compound	symmetry	system	functional	remark	result
Pb3ZnNb2O9	Cm	-	HSE06 hybrid DFT	-	calculated minimum direct band gap 3.68 eV
NiTi<sub>4</sub>V<sub>7</sub>O<sub>28</sub>	R3	-	HSEsol	-	heat of formation -2.45 eV/atom
ThFeCo<sub>4</sub>	P-6m2	-	r2SCAN meta-GGA	-	maximum local magnetic moment 2.78 μB; magnetisation μ<sub>0M</sub> 1.12 T; magnitude of the spin polarization at the Fermi level 79 %
weberite strontium pyroantimonate(103) slab	-	-	r2SCAN+rVV10	may be polar	γ<sub>surf</sub> 1.67 J m-2
Ag<sub>3</sub>TeS	P2<sub>1</sub>/c	-	r2SCAN+rVV10	-	incompressibility 46 GPa
RbZn<sub>4</sub>P<sub>3</sub>	P4/mmm	-	r2SCAN meta-GGA	another defect is cheaper	lowest E<sub>f</sub> (antisite pair) 3.37 eV
Ba2CrWO6	I4/mmm	(100) surface, on: cation	r2SCAN+U	-	CO adsorption energy at a metal or metalloid cation site -1.00 eV
Y<sub>16</sub>ZnRu<sub>15</sub>O<sub>48</sub>	P-1	-	r2SCAN meta-GGA	-	heat of formation -2.46 eV/atom